Simulation summary

According to ωB97X-D3(BJ), the reactant complex of the gas-phase ligand exchange MoO2Br2 + Zn(C2H5)2 → MoO2(C2H5)Br + Zn(C2H5)Br (singlet) has a distance between the Zn and Br atoms that become bonded in the reaction of 4.85 angstrom and a Mayer bond order of the Zn–Br bond formed in the reaction of 0.00.